First-principles data

[r2SCAN] InRh₆Ti₅ (P2/m, #10): formation energy = -0.79 eV/atom
[HSE06] Cs4ThMo4O16 (P2/c): calculated least direct gap = 5.15 eV, calculated band gap with spin-orbit coupling = 5.14 eV, calculated least direct gap with spin-orbit coupling = 5.14 eV